DFT results

## (11-20) facet of α-AlF3, top Al atom (originally bonded to 5 F) carrying 2 hfac (the surface has 2 F fewer), 1.39 nm² cell
r2SCAN+rVV10 results
remark: a state may be metastable
Bader charge of the Al atom: 2.66 e
total Bader charge on the ligands: -1.75 e
Δz of the Al atom (positive outward): 0.16 Å
shortest Al-surface bond distance, d_min: 1.82 Å
residual coordination number of the Al atom to the surface: 4